Calculated properties

4H-SiC (No. 186), magnesium replacing silicon, 4H polytype, quasicubic silicon site, -2 charge state, defect density 1 × 10²⁰ cm⁻³, without phonon-electron scattering; HSE06 (partly with r2SCAN force constants) + T-matrix and Boltzmann transport (remark: the same calculation in r2SCAN missed its lab check on dopants that give free carriers; the defect's scattering is probably a little low); lattice thermal conductivity at 300 K (perpendicular to c): 336 W/(m K); lattice thermal conductivity at 300 K (along c): 286 W/(m K)